DFT results

| Formula | Case | Functional | Remark | ¹⁷O C_Q [MHz] |
|---|---|---|---|---|
| amorphous InGaZnO4 | O atom (bonded to 1 In and 2 Ga; 3.95 Å from the defect) at interstitial H (charge +1; as a hydroxyl; nearest metals Ga at 2.5 Å, In at 2.6 Å, In at 2.7 Å, In at 2.9 Å and Ga at 2.9 Å) | LAK on r²SCAN geometries | such values missed their lab check; a learned potential made the glass; includes a lasting rearrangement of the glass | 4.17 |